First-principles data

* a shorted capacitor of wurtzite Al0.67Sc0.33N (0001) between Ti-ended TiN(111) electrodes, 8 cation planes thick, ordered alloy with zigzag chains of the rarer cation, rock-salt TiN strained to fit the film, abrupt single-domain model, with 1 N added for each outermost cation at its top interface, polarized away from the top interface: r²SCAN+rVV10 (remark: not checked against measurements; the electrode is strained by up to 5.6%; an electrode reconstructed; includes any change in the interface's reconstruction) ΔE vs. the stoichiometric interface (ref. N₂, 0 K, uncorrected) -1.23 eV per N added